compound  symmetry  case  functional  remark  result
TiMo3Al3  R3  Ti-site Zr, 1 in every 5 substituted  LDA  -  lattice parameter a 11.69 Å; lattice constant c 2.688 Å; average distance from the impurity site to the 11 nearest atoms 2.802 Å; relative variation of the volume per atom 1.167 %
Mn6FeCu  Pm-3  -  PBE  doubtful  lattice parameter a 4.423 Å
ScPb2NbO6  Amm2  O-site N (next to 2 Sc), 8.33% N-doped  PBEsol  -  lattice parameter a 8.044 Å; lattice parameter b 5.821 Å; lattice constant c 5.905 Å; average distance from the impurity site to the 2 nearest atoms 2.208 Å; relative variation of the volume per atom 0.734 %
bronze-phase titania  -  O-site N (site 3 of 4), 3.12% N-doped  PBE  -  lattice parameter a 12.27 Å; lattice parameter b 3.754 Å; lattice constant c 6.648 Å; average distance from the impurity site to the 2 nearest atoms 1.883 Å; relative variation of the volume per atom 0.427 %